Computed values

crystal & space group & method & result & measured \\
\hline
RbInAsTe & Cmcm & HSE & computed bandgap 1.55 eV & - \\
Sc6Ni13Pt3Si7 & R3m & r²SCAN & volumetric mass density 7.81 g/cc; decomposition energy ΔEd (compound minus competing phases) 26 meV/atom; cohesive energy (E_coh) 5.46 eV/atom; density of states at the Fermi level 0.65 per eV per atom & - \\
WO3 & P2_1/c & r²SCAN+U+rVV10 & volumetric mass density 7.57 g/cc; decomposition energy ΔEd (compound minus competing phases) -64 meV/atom & WO3 (triclinic, P-1): density 7.16 g/cm³ \\
Ti2MnCu2Zn2 & I4/mmm & r²SCAN & shear modulus G 63 GPa; tensile modulus 165 GPa & - \\